- CoCuPt8 [Cmmm]: HSE06 net magnetic moment μ 0.56 μB per atom
- cubic HfIn3N4 [Pm-3m], (110) biaxial strain, ε = -0.8%: PBEsol lowest zone-center optical phonon frequency (negative if imaginary) 104.5 cm-1
- orthorhombic Cu3Mo4Pt [Fmm2]: v2-sregTM mean density of states in a window of roughly ±0.2 eV centred on E_F 0.681 states/eV per atom
- rhombohedral Ge2HfN8Si3 [R-3m]: r2SCAN cell volume per atom 9.7 A^3/atom
- Mg5S4Te [I-4]: AM05 electron effective mass m* 0.23 m_0
- tetragonal CuPt2Ti [I4/mmm]: SevenNet-0 (machine-learned potential) cell volume per atom 14.7 A^3/atom
- BaLi3 [Pmmm]: r2SCAN enthalpy of formation 0.04 eV atom⁻¹
- trigonal H6Mg2Sr [P-31m], (11-20) plane strained biaxially by -2.25%, remaining dimensions unchanged: vdW-DF-C09 (remark: without LO-TO splitting) top zone-centre optical mode 1399 cm-1